Simulation summary

At the HSE06 level, a Zn atom (bonded to 5 O at 1.97 to 2.30 Å; 6.1 Å into the amorphous InGaZn4O7 from the interface) in a stack of amorphous HfO2 on amorphous InGaZn4O7 (remark: one small model of the interface) shows an intrinsic-atomic-orbital (IAO) charge of Zn (ground state) of 1.50 e.
At the HSE06 level, a Zn atom (bonded to 3 O at 1.92 to 2.12 Å and 1 Cl at 2.36 Å; bonded to the added Cl; 0.2 Å into the amorphous InGa3Zn2O8 from the interface) at an O vacancy with added Cl (charge +1; 0.8 Å into the amorphous InGa3Zn2O8 from the interface) in a stack of amorphous Al₂O₃ on an amorphous InGa₃Zn₂O₈ substrate (remark: one small model of the interface) shows an intrinsic-atomic-orbital (IAO) charge of Zn (ground state) of 1.52 e.
According to HSE06, a Zn atom (bonded to 5 O at 1.96 to 2.18 Å; 3.8 Å into the amorphous InGaZnO4 from the interface) in a stack of amorphous SiO₂ on an amorphous InGaZnO₄ substrate (remark: one small model of the interface) has an intrinsic-atomic-orbital (IAO) charge of Zn (ground state) of 1.53 e.